Calculated properties

gaseous WSF3, name: trifluorosulfidotungsten; ωB97X-D3(BJ); W-S internuclear distance 2.098 angstrom; minimum W–F distance between central atom and ligand 1.846 angstrom; longest center-to-ligand W–F distance 1.866 angstrom; min ∠F-W-F 96 degrees; maximum F–W–F valence angle 132 degrees; minimum F-W-S angle 105 degrees
gaseous WS3⁺, doublet, cation of: tungsten trisulfide; ωB97X-D3(BJ); W–S interatomic distance (central atom to ligand) 2.105 angstrom; min ∠S-W-S 103 degrees; maximum S–W–S valence angle 104 degrees